[r2SCAN] monoclinic PdAu2 [No. 12]: interband ε2 at 0.5 eV = 25, interband ε2 at 0.75 eV = 15, interband ε2 at 1 eV = 19, interband ε2 at 1.25 eV = 22, interband ε2 at 1.5 eV = 19, interband ε2 at 2 eV = 15
[r²SCAN+rVV10 shifted to the HSE06 gap] RaCaMgAs2 [Cmc21]: static refractive index n(0) = 2.85, ε∞ = 8.12, RI at 589 nm = 3.43, optical birefringence (λ → ∞) = 0.075, optical birefringence at 589 nm = 0.298, E_onset (direct absorption, α = 1/μm) = 1.74 eV
[r²SCAN+rVV10] monoclinic Mn2TaSe6 [No. 12]: C11 = 41.6 GPa, C12 = 22.7 GPa, C13 = 26.4 GPa, C22 = 111 GPa, C23 = 16.4 GPa, C33 = 88.3 GPa
[HSE06] orthorhombic BaSr2NbO5 [No. 71]: theoretical band gap = 0.00 eV
[r2SCAN] orthorhombic K2YNb5O15 [No. 65]: hole effective mass along c = 1.1 mₑ, effective mass of holes in the a direction = 4.1 mₑ
[r2SCAN] tetragonal Sc2Pt9Au [No. 123]: CIE L* = 83, a* = -5, CIELAB b* (+ yellow, − blue) = 0.00, chroma C* = 5
[r²SCAN+rVV10] SeF [P1]: density of states effective mass for electrons = 1.3 mₑ, effective density of states at the conduction band edge at 300 K = 3.8e+19 cm^-3, energy difference between the first and second conduction bands = 0.59 eV, hole effective mass = 2.2 mₑ, mh* (DOS) = 5.4 mₑ, NV (300 K) = 3.1e+20 cm^-3
[r2SCAN] V15Rh [Pm-3m]: bulk modulus B = 183 GPa